DFT results

Crystal	Space group	Case	Theory	Remark	Result
HfZrIn	P4/nmm	-3.6% (110) biaxial strain	hybrid DFT (HSE06)	-	DOS near E_F (about ±0.2 eV) 0.557 states/eV per atom; ΔE vs. the undeformed cell 47.16 meV atom⁻¹; average in-plane normal stress (+ tensile, − compressive) -9.855 GPa
Zr3SiC	Pm-3m	-	WC	-	DOS near E_F (about ±0.2 eV) 0.766 states/eV per atom
BaLaPt2Zn2	P-3m1	-	DFT (PBEsol)	doubtful	DOS near E_F (about ±0.2 eV) 0.570 states/eV per atom
RbF2	I4/mmm	under uniaxial strain of +2% in the [100] direction	LDA (VWN)	-	DOS near E_F (about ±0.2 eV) 1.354 states/eV per atom; average Fermi velocity 1.296 10⁵ m/s
Pt3Al	Pm-3m	-1.6% (110) biaxial strain	HISS+SOC	-	DOS near E_F (about ±0.2 eV) 0.441 states/eV per atom; average Fermi velocity 4.482 10⁵ m/s; ΔE vs. the undeformed cell 9.416 meV atom⁻¹; average in-plane normal stress (+ tensile, − compressive) -6.988 GPa
TiRh4	I4/mmm	using the CrRh4 cell parameters	MS-B86bl	-	DOS near E_F (about ±0.2 eV) 1.056 states/eV per atom
ZrTe2 (zirconium(IV) telluride)	R-3m	-	r2SCAN+D3(BJ)-ATM+SOC	-	DOS near E_F (about ±0.2 eV) 0.236 states/eV per atom; average Fermi velocity 4.367 10⁵ m/s
ordered Si1.5Ge0.5C	I-4m2	+1.5% (100) biaxial strain	DFT (LDA)	-	DOS near E_F (about ±0.2 eV) 0.170 states/eV per atom
Zr2MoPd	P4/mmm	on the lattice of Ta2MoPd	hybrid DFT (HSE06)	-	DOS near E_F (about ±0.2 eV) 0.482 states/eV per atom; average Fermi velocity 3.950 10⁵ m/s
HfCu3S4	I-42m	-	DFT (PBEsol)	-	DOS near E_F (about ±0.2 eV) 1.032 states/eV per atom; isotropic shear modulus μ (Hill approximation) 5.64 GPa; E_VRH 16.57 GPa; single-crystal elastic constant C11 90.59 GPa; single-crystal elastic constant C12 85.61 GPa; single-crystal elastic constant C13 83.94 GPa
SrPd2GeP	I4mm	-	DFT (LDA)	-	DOS near E_F (about ±0.2 eV) 0.455 states/eV per atom
vanadium aluminium carbide MAX phase	P6_3/mmc	-1.5% (10-10) biaxial strain	optPBE-vdW	-	DOS near E_F (about ±0.2 eV) 0.578 states/eV per atom; ΔE vs. the undeformed cell 6.513 meV atom⁻¹; average in-plane normal stress (+ tensile, − compressive) -5.817 GPa
In2Cu	C2/c	-	r2SCAN+SOC	-	DOS near E_F (about ±0.2 eV) 0.310 states/eV per atom
ordered ZnZr0.5Ti0.5	P4mm	-	hybrid DFT (HSE06)	-	DOS near E_F (about ±0.2 eV) 0.536 states/eV per atom; average Fermi velocity 4.224 10⁵ m/s
CaAu4Sb	F-43m	using the SrAu4Sb cell parameters	DFT (PBEsol)	-	DOS near E_F (about ±0.2 eV) 0.372 states/eV per atom; isotropically averaged Drude plasma energy 3.660 eV; direction-averaged ρλ 20.00 10⁻¹⁶ Ω m²
Al3BN3Sb	P3m1	-	DFT (PBEsol)	-	DOS near E_F (about ±0.2 eV) 0.129 states/eV per atom